Q: What does TASK on r2SCAN geometries give for GaAlAs₂:S (P-4m2, [S] = 3.4×10²⁰ cm⁻³, 1.56% of As sites) (ordered alloy, neutral dopants in a periodic supercell, undoped r2SCAN lattice parameters, without SOC) (remark: the same calculation in HSE06 missed its lab check; the sampled k-points may miss some valleys)?
A: The Fermi level above the valence band edge is 2.306 eV, the optical effective mass of the electrons is 0.286 m_e and the unscreened plasma energy is 1.28 eV.

Task: estimate the HSE06 on r2SCAN geometries result for In_Mg-doped MgZnO₂ (Pmc21) at 6.25% site fraction, 1.3×10²¹ In/cm³ (ordered alloy, neutral dopants in a periodic supercell, undoped r2SCAN lattice parameters, without SOC) (remark: this method missed its lab check; the Fermi level is uncertain).
Answer: Fermi level above the valence band edge 4.449 eV and rise of the absorption edge 0.620 eV